Calculated properties

Q: What does SCAN give for WMo3C4 (tungsten molybdenum carbide) (space group P6_3/mmc) ((0001) in-plane biaxial strain of +2.4%, no out-of-plane cell relaxation)?
A: The electronic density of states near the Fermi level (within about 0.4 eV) is 0.365 states/eV per atom.

Q: What does PBE give for TaMoSe4 (tantalum molybdenum selenide) (space group P-3m1) (ε_biax = -0.75% in the (0001) plane)?
A: The electronic density of states near the Fermi level (within about 0.4 eV) is 0.353 states/eV per atom.

Q: What does vdW-DF-cx give for Sn4S2Se3Te3 (space group P3m1) (remark: doubtful: it relaxed to a cell whose proportions differ from the given one's by over 8%)?
A: The electronic density of states near the Fermi level (within about 0.4 eV) is 0.381 states/eV per atom.

Q: What does PBEsol give for the Pd-Au-Cu-Sn compound PdAu6Cu2Sn3 (space group P-3m1) (under 6 GPa pressure)?
A: The electronic density of states near the Fermi level (within about 0.4 eV) is 0.276 states/eV per atom.

Task: estimate the r2SCAN result for NbS2Se2Sn (space group P3m1) (remark: doubtful).
Answer: electronic density of states near the Fermi level (within about 0.4 eV) 0.460 states/eV per atom

Task: estimate the PBEsol result for CdNi2O4 (cadmium nickel oxide) (space group I4_1/a).
Answer: electronic density of states near the Fermi level (within about 0.4 eV) 0.367 states/eV per atom, degree of spin polarisation around E_F 53.92 %, highest spin moment of any atom 0.695 Bohr magnetons and relative energy vs. the Fd-3m polymorph -5.72 meV/atom

Q: What does LDA give for S3TeTi2 (space group P3m1) (remark: doubtful)?
A: The electronic density of states near the Fermi level (within about 0.4 eV) is 0.661 states/eV per atom.

Task: estimate the LDA result for the Ir-Co-Cu-Al compound IrCoCu4Al6 (space group P2/m).
Answer: electronic density of states near the Fermi level (within about 0.4 eV) 0.349 states/eV per atom